Simulation summary

| Formula | System | Theory | Remark | Hf 4f7/2 core-level binding energy (CLBE, from the surface's pre-adsorption vacuum level, aligned to one measured peak) [eV] |
|---|---|---|---|---|
| HfO2(001) (monoclinic, clean surface) | surface Hf atom (bonded to 5 O, and to F of the adsorbate; 0.9 Å below the adsorbate-free surface's top heavy atom; one of 3 alike) beside reacted ClF3 (split into ClF (on O) and 2 × F (on Hf)), adsorption density 0.95 nm⁻² | PBEsol ΔSCF on r2SCAN+rVV10 geometries | its lab check passed, but had no case like this; the surface is metastable, as it has a lower form; its calibration, in a metal, may not carry over; other products may be lower; less sure for a transition metal in a compound | 21.95 |